Calculations on a molecule of O2 occupying an interstice of a low-density amorphous InGaZnO4 network (mass density 5.24 g/cm³) (at a site beside a void where it rests at charge 0 as a triplet O2 molecule, with O bonded to no metal, and O bonded to no metal) with DD-PBE0 (remark: a learned potential made the glass; not checked against measurements, and a related check on crystals missed; one site in one model) yield a transition level below conduction band (0/-2) of 0.85 eV, a transition level below conduction band (0/-1) of 0.89 eV and a transition level below conduction band (-1/-2) of 0.80 eV. Calculations on the reaction O-[C2H5]* + MoCl5 → O-MoCl4* + [C2H5]Cl at a full inhibitor layer of iodoethane (bound by EtI + H* → C2H5* + HI; 4.5 per nm²) on amorphous Al2O3 film surface with an areal OH density of 7.2/nm² (1.11 nm² cell, gas at 10 Pa) with transition-state theory on r2SCAN+rVV10 (remark: not checked against measurements; from a constrained structure, not a true saddle; one patch of a glass that a learned potential made; the slab has a lower form; with estimated vibrations) yield a log10 of the net rate per site in s⁻¹, ignoring competing reactions (250 °C) of -19.0, a log10 of the net rate per site in s⁻¹, ignoring competing reactions (400 °C) of -15.3 and a log10 of the net rate per site in s⁻¹, ignoring competing reactions (550 °C) of -13.0.